Calculated properties

Within r2SCAN with spin–orbit coupling, RaWO4 (I41/a, tetragonal) is found to have a spin-orbit-induced spin splitting in the valence band of 0.00 meV, a coefficient α of the SOC-induced valence-band spin splitting of 0.00 eV Å, an energy separation of the spin-split conduction bands of 0.00 meV and a conduction band spin splitting parameter αc of 0.00 eV Å. Within r2SCAN with spin–orbit coupling, TlS2AtO8 (C2/m, monoclinic) is found to have a spin-orbit-induced spin splitting in the valence band of 0.00 meV, a coefficient α of the SOC-induced valence-band spin splitting of 0.00 eV Å, an energy separation of the spin-split conduction bands of 0.00 meV and a conduction band spin splitting parameter αc of 0.00 eV Å. CsRbTc2O8 (R-3m, rhombohedral) was studied in r2SCAN with spin–orbit coupling, where its spin-orbit-induced spin splitting in the valence band equals 0.00 meV, its coefficient α of the SOC-induced valence-band spin splitting equals 0.00 eV Å, its energy separation of the spin-split conduction bands equals 0.00 meV and its conduction band spin splitting parameter αc equals 0.00 eV Å. Within r2SCAN with spin–orbit coupling, KScSeS (R3m, rhombohedral) is found to have a spin-orbit-induced spin splitting in the valence band of 0.00 meV and an energy separation of the spin-split conduction bands of 0.00 meV. Rb2GeF6 (P-3m1) was studied in r2SCAN with spin–orbit coupling, where its spin-orbit-induced spin splitting in the valence band equals 0.00 meV, its coefficient α of the SOC-induced valence-band spin splitting equals 0.00 eV Å, its energy separation of the spin-split conduction bands equals 0.00 meV and its conduction band spin splitting parameter αc equals 0.00 eV Å. Within r2SCAN with spin–orbit coupling, BaCuSiTe3 (Pc, monoclinic) is found to have a spin-orbit-induced spin splitting in the valence band of 9 meV, a coefficient α of the SOC-induced valence-band spin splitting of 0.26 eV Å, an energy separation of the spin-split conduction bands of 25 meV and a conduction band spin splitting parameter αc of 0.17 eV Å. Within r2SCAN with spin–orbit coupling, Ca2(OH)2IBr (Cm, monoclinic) is found to have a spin-orbit-induced spin splitting in the valence band of 4 meV, a coefficient α of the SOC-induced valence-band spin splitting of 0.10 eV Å and an energy separation of the spin-split conduction bands of 0.00 meV. antimony trisulfide (P21/m, monoclinic) was studied in r2SCAN with spin–orbit coupling, where its spin-orbit-induced spin splitting in the valence band equals 0.00 meV, its coefficient α of the SOC-induced valence-band spin splitting equals 0.00 eV Å, its energy separation of the spin-split conduction bands equals 0.00 meV and its conduction band spin splitting parameter αc equals 0.00 eV Å. cubic potassium bismuthate (Pn-3, cubic) was studied in r2SCAN with spin–orbit coupling, where its spin-orbit-induced spin splitting in the valence band equals 0.00 meV, its coefficient α of the SOC-induced valence-band spin splitting equals 0.00 eV Å, its energy separation of the spin-split conduction bands equals 0.00 meV and its conduction band spin splitting parameter αc equals 0.00 eV Å. C3H12F3N (Pnma, orthorhombic) was studied in r2SCAN with spin–orbit coupling, where its spin-orbit-induced spin splitting in the valence band equals 0.00 meV, its coefficient α of the SOC-induced valence-band spin splitting equals 0.00 eV Å, its energy separation of the spin-split conduction bands equals 0.00 meV and its conduction band spin splitting parameter αc equals 0.00 eV Å. Cs2Mg3F8 (C2/m, monoclinic) was studied in r2SCAN with spin–orbit coupling, where its spin-orbit-induced spin splitting in the valence band equals 0.00 meV, its coefficient α of the SOC-induced valence-band spin splitting equals 0.00 eV Å, its energy separation of the spin-split conduction bands equals 0.00 meV and its conduction band spin splitting parameter αc equals 0.00 eV Å. Within r2SCAN with spin–orbit coupling, Y3In5S12 (P21/m) is found to have a spin-orbit-induced spin splitting in the valence band of 0.00 meV, a coefficient α of the SOC-induced valence-band spin splitting of 0.00 eV Å, an energy separation of the spin-split conduction bands of 0.00 meV and a conduction band spin splitting parameter αc of 0.00 eV Å. Cs2LiSrCl5 (Cmc21) was studied in r2SCAN with spin–orbit coupling, where its spin-orbit-induced spin splitting in the valence band equals 0.00 meV and its energy separation of the spin-split conduction bands equals 0.00 meV. Within r2SCAN with spin–orbit coupling, ordered K0.5Na0.5I (R-3m, rhombohedral) is found to have a spin-orbit-induced spin splitting in the valence band of 0.00 meV, a coefficient α of the SOC-induced valence-band spin splitting of 0.00 eV Å, an energy separation of the spin-split conduction bands of 0.00 meV and a conduction band spin splitting parameter αc of 0.00 eV Å. Within r2SCAN with spin–orbit coupling, Tl2PbNb2O7 (C2/m, monoclinic) is found to have a spin-orbit-induced spin splitting in the valence band of 0.00 meV, a coefficient α of the SOC-induced valence-band spin splitting of 0.00 eV Å, an energy separation of the spin-split conduction bands of 0.00 meV and a conduction band spin splitting parameter αc of 0.00 eV Å. Within r2SCAN with spin–orbit coupling, Rb3CdZn2F9 (P-3m1, trigonal) is found to have a spin-orbit-induced spin splitting in the valence band of 0.00 meV, a coefficient α of the SOC-induced valence-band spin splitting of 0.00 eV Å, an energy separation of the spin-split conduction bands of 0.00 meV and a conduction band spin splitting parameter αc of 0.00 eV Å. Within r2SCAN with spin–orbit coupling, MgSn2O5 (Cmcm, orthorhombic) is found to have a spin-orbit-induced spin splitting in the valence band of 0.00 meV, a coefficient α of the SOC-induced valence-band spin splitting of 0.00 eV Å, an energy separation of the spin-split conduction bands of 0.00 meV and a conduction band spin splitting parameter αc of 0.00 eV Å. Ba4Bi2O9 (P-1, triclinic) was studied in r2SCAN with spin–orbit coupling, where its spin-orbit-induced spin splitting in the valence band equals 0.00 meV, its coefficient α of the SOC-induced valence-band spin splitting equals 0.00 eV Å, its energy separation of the spin-split conduction bands equals 0.00 meV and its conduction band spin splitting parameter αc equals 0.00 eV Å. Within r2SCAN with spin–orbit coupling, Li3Tl2Br5 (C2/m, monoclinic) is found to have a spin-orbit-induced spin splitting in the valence band of 0.00 meV, a coefficient α of the SOC-induced valence-band spin splitting of 0.00 eV Å, an energy separation of the spin-split conduction bands of 0.00 meV and a conduction band spin splitting parameter αc of 0.00 eV Å. Within r2SCAN with spin–orbit coupling, (H3O)Sc(H5O2)F5·2H2O (Pc, monoclinic) is found to have a spin-orbit-induced spin splitting in the valence band of 0.00 meV and an energy separation of the spin-split conduction bands of 0.00 meV. Cs5PTe (P4/mmm, tetragonal) was studied in r2SCAN with spin–orbit coupling, where its spin-orbit-induced spin splitting in the valence band equals 0.00 meV, its coefficient α of the SOC-induced valence-band spin splitting equals 0.00 eV Å, its energy separation of the spin-split conduction bands equals 0.00 meV and its conduction band spin splitting parameter αc equals 0.00 eV Å. K3Na3MgBr8 (R-3m) was studied in r2SCAN with spin–orbit coupling, where its spin-orbit-induced spin splitting in the valence band equals 0.00 meV, its coefficient α of the SOC-induced valence-band spin splitting equals 0.00 eV Å, its energy separation of the spin-split conduction bands equals 0.00 meV and its conduction band spin splitting parameter αc equals 0.00 eV Å. Within r2SCAN with spin–orbit coupling, C12H9Cl5FeN3P3 (P21/m, monoclinic) is found to have a spin-orbit-induced spin splitting in the valence band of 0.00 meV, a coefficient α of the SOC-induced valence-band spin splitting of 0.00 eV Å, an energy separation of the spin-split conduction bands of 0.00 meV and a conduction band spin splitting parameter αc of 0.00 eV Å. SrGeV2O8 (C2/m, monoclinic) was studied in r2SCAN with spin–orbit coupling, where its spin-orbit-induced spin splitting in the valence band equals 0.00 meV, its coefficient α of the SOC-induced valence-band spin splitting equals 0.00 eV Å, its energy separation of the spin-split conduction bands equals 0.00 meV and its conduction band spin splitting parameter αc equals 0.00 eV Å.